DFT results

formula & space group & system & theory & remark & specific surface energy [J/m2] \\
\hline
La4SbO4I & Cmmm & (010) surface & r2SCAN+D4 & - & 0.9 \\
monoclinic sodium beryllate (001) surface & #14 & - & r2SCAN & - & 0.7 \\
triclinic AlB12La3Mn3Si4Sr (011) surface & #1 & - & r2SCAN & - & 1.3 \\
ZnSn2Sb2 & C2/m & (100) surface & r2SCAN+rVV10 & - & 0.6 \\
orthorhombic Mg2(CH2O2N)(BO3) & #40 & (120) face & r2SCAN & may be polar & 0.8 \\
GaSn2Sb & P3m1 & (10-12) surface & r2SCAN+rVV10 & - & 0.7 \\
orthorhombic metaboric acid (100) surface & #19 & - & r2SCAN & - & 0.4 \\
orthorhombic BaCs2Te2 (010) surface & #72 & - & r2SCAN+rVV10 & - & 0.2 \\
NaBaGeTaO6 & F-43m & (110) surface & r2SCAN & - & 1.1 \\
rhombohedral Sb2Te3 & R-3m & (0001) surface & r2SCAN+rVV10 & - & 0.2 \\
cubic ordered Hf0.125Ti0.875 (100) surface & #229 & - & r2SCAN & - & 1.7 \\
rhombohedral HgPRb2 (10-11) surface & #166 & - & r2SCAN & - & 0.2 \\